First-principles data

According to MACE-MPA-0 (machine-learned potential), PtPb<sub>4</sub> [Ccce] has a frequency of the lowest Γ-point optical mode (negative values denote imaginary frequencies) of 29.68 cm^-1.

At the PET-MAD-S 1.6+D3(BJ) (machine-learned potential) level, Bi<sub>2</sub>Sb<sub>4</sub>Se<sub>6</sub>Te<sub>3</sub> [C2/m] shows a frequency of the lowest Γ-point optical mode (negative values denote imaginary frequencies) of 42.29 cm^-1.

At the GGA-PBE level, InTiF<sub>4</sub> [P-43m] (remark: doubtful) shows a frequency of the lowest Γ-point optical mode (negative values denote imaginary frequencies) of -596.4 cm^-1.

According to GGA-PBE, TiMoC [P3m1] has a frequency of the lowest Γ-point optical mode (negative values denote imaginary frequencies) of 171.1 cm^-1.

At the r²SCAN level, ZrTiVN<sub>3</sub> [P3m1] shows a frequency of the lowest Γ-point optical mode (negative values denote imaginary frequencies) of 159.5 cm^-1.

At the PET-OMat-S+D3(BJ) (machine-learned potential) level, Be3ZnS2Te2 [R3m] shows a frequency of the lowest Γ-point optical mode (negative values denote imaginary frequencies) of 54.80 cm^-1.

According to SevenNet-0 (machine-learned potential), ordered PtGe<sub>0.5</sub>Si<sub>0.5</sub> [P2<sub>1</sub>/m] has a frequency of the lowest Γ-point optical mode (negative values denote imaginary frequencies) of -28.28 cm^-1.

According to Stillinger-Weber (force field), ordered HgS<sub>0.5</sub>Se<sub>0.25</sub>Te<sub>0.25</sub> [Cm] has a frequency of the lowest Γ-point optical mode (negative values denote imaginary frequencies) of 45.86 cm^-1.